Calculated properties

compound; space group; system; functional; remark; result
amorphous indium gallium zinc oxide with an atomic ratio of In:Ga:Zn = 4:2:3; -; "O atom (bonded to 2 In and 2 Zn; 3.34 Å from the defect) at an O vacancy holding one H (charge -1; as H on metal; the missing O was bonded to 2 In and 2 Ga; nearest metals In at 1.5 Å, Zn at 1.7 Å, In at 2.3 Å, Ga at 2.8 Å and Ga at 3.7 Å)"; r2SCAN; "not checked against measurements; a learned potential made the glass; metals trap two of the electrons, and in HSE06 such forms are almost never as stable as charge +1; without the cell's charged background, about 0.2 eV higher per unit of positive charge; with the core hole its sign may differ"; "initial-state O 1s core-level shift (CLS) from the mean O binding energy in the defect-free film 0.40 eV; O 1s binding energy shift without final-state effects, relative to the same atom in the absence of the defect 0.36 eV"
pseudomorphic rhodium on a single layer of MoS2; -; 2 ML; r²SCAN+rVV10; -; "electron work function 4.51 eV; shortest distance between the first layer and substrate S atoms 2.32 Å; first-layer Bader charge per atom 0.11 e; layer-resolved Hirshfeld spin moment per atom of the top layer, absolute value 1.64 Bohr magnetons; d-band center of the top layer relative to the Fermi level -1.65 eV"
rutile SnO2; P42/mnm; Mg on Sn's site, in its lowest form at each charge; DD-r²SCAN; not checked against measurements; "(2-/1-) defect level above the top of the valence band 1.87 eV; linear pressure coefficient of ε(-1/-2) − E_VBM -1 meV/GPa; pressure coefficient of the (-1/-2) transition level relative to the conduction band, as depth below the CBM 54 meV/GPa"
near-interface O vacancy in Al2O3/Si(001); -; in a-Al2O3 at a distance of 1.4 Å from interface 1, where the upper Si(001) surface meets Al2O3, position coordinated to 2 Al and 1 Si; HISS; "one site in one model; shallow levels aren't counted; a nearby site is lower; a lower state of another sort isn't counted; a lower structure may be missing"; "equilibrium trap charge state with E_F at E_v of Si 2 e; stable defect charge at the n-type limit of the Si gap (E_F = E_CBM) 0.00 e"
tetragonal YCu2Sn2; P4/nmm; r2SCAN-relaxed structure; PBEsol; -; "product of bulk resistivity and electron mean free path for current along a, with constant mean free path 14.8 ×10⁻¹⁶ Ω m²; ρ₀λ product along c (constant mean free path approximation) 19.8 ×10⁻¹⁶ Ω m²; resistivity-mean free path product ρλ in the constant-λ approximation (from the orientationally averaged conductivity) 16.2 ×10⁻¹⁶ Ω m²"
the aqueous cleavage of the Si-O bond of Si(OSiH3)3-OH (a cluster model of SiO2) by F⁻; -; 3 further explicit waters, etchant at 1 mol/L, associative path; DLPNO-CCSD(T)/CBS//B3LYP-D4 plus ωB97M-V/SMD solvation; this method missed its lab check; "reactant-complex free energy at 25 °C, referenced to the free reactants 27.7 kJ mol⁻¹; ΔG_TS1 relative to the sum of the isolated reactants (Si–F bond making, T = 25 °C) 54.2 kJ mol⁻¹; free energy ΔG of the reaction intermediate referenced to infinitely separated reactants (adduct, 25 °C) 32.4 kJ mol⁻¹; relative Gibbs energy of TS2 (Si-O cleavage and H transfer, 25 °C, separated reactants = 0) 98.0 kJ mol⁻¹; relative Gibbs energy of the post-reaction complex (25 °C, separated reactants as zero) 28.5 kJ mol⁻¹"
gaseous RuCpH(CO); -; name: carbonyl(cyclopentadienyl)hydridoruthenium; binary-encounter-Bethe (BEB) theory on Hartree-Fock orbitals with an ωB97M-V threshold; "not checked against measurements; Hartree-Fock's electronic state may differ from DFT's"; "peak electron-impact total ionization cross section (TICS) 18.8 Å²; peak position of the electron-impact ionization cross section 78 eV"
a shorted capacitor of wurtzite Al0.75Sc0.25N (0001) between Co(0001) electrodes; -; 8 cation planes thick, ordered alloy with zigzag chains of the rarer cation, hcp Co strained to fit the film, abrupt single-domain model, planes counted from the interface that the polarization points away from; r²SCAN+rVV10; "not checked against measurements; an electrode reconstructed"; "out-of-plane polar displacement of cations relative to anions in cation layer 7 0.56 Å; out-of-plane polar displacement of cations relative to anions in cation layer 8 0.60 Å"